First-principles data

According to r2SCAN, Ti3AlN (#127) has a volume of 13.9 Å³ per atom.

At the HSE06 level, TiV3O6 (#146) shows a largest spin moment on one atom of 2.114 μB.

At the HISS level, Ti3Ge5As (C2) shows a volume of 15.3 Å³ per atom.

At the r2SCAN+rVV10 level, LiMn3S4F2 (#164) (ε = +2% along [11-20], all other strain components zero) shows a density of states within about 0.2 eV of the Fermi level of 0.264 states/eV per atom, a spin polarisation near the Fermi level of 97.02 %, a largest spin moment on one atom of 4.158 μB, an energy relative to the unstrained cell of 2.298 meV/atom and a uniaxial stress, positive in tension of 2.291 GPa.

According to HSE06, CsRbTe2 (#26) ((001) biaxial strain, ε = -2%) has a calculated band gap of 1.66 eV.

According to LDA, Cd3AlB8 (#191) has an energy of formation of 0.36 eV per atom.

At the MS1 level, LaTeCl (P4/nmm) shows a volume of 28.9 Å³ per atom.

At the rSCAN level, Ga3PAsSb (#44) (remark: doubtful: it includes the strain energy of another functional's geometry) shows an energy of formation of -0.35 eV per atom.

At the r2SCAN level, RbKPdBr4 (#47) shows a longest distance from Rb to its first shell of neighbours of 3.512 Å.

At the HSE06 level, CaO3 (Aea2) shows a calculated smallest direct gap of 4.689 eV.

According to PBEsol, Cs2MgI3Cl (#71) (remark: without LO-TO splitting) has a top optical phonon of 212 cm⁻¹.

At the PBEsol level, BaIn2O4 (#227) (P = 3 GPa) shows a lowest optical phonon at the zone centre (negative if imaginary) of 92.68 cm⁻¹, a mean electronic relative permittivity of 4.396, a long-wavelength refractive index (mean over directions) of 2.097 and a birefringence (extraordinary less ordinary index) of 0.000.